DFT results

r²SCAN+rVV10 gives CoCs5O2Te (space group P4/mmm) an energy above hull of 0.0 meV/atom, a cohesive energy of 3.16 eV/atom, a density of 4.42 g/cm³ and a formation energy with spin-orbit coupling of -1.259 eV/atom.
r²SCAN+rVV10 gives FrGeCl3 (space group R3m) a nearest neighbours (Ge–Cl) of 2.38 Å and a nearest neighbours (Fr–Cl) of 3.81 Å.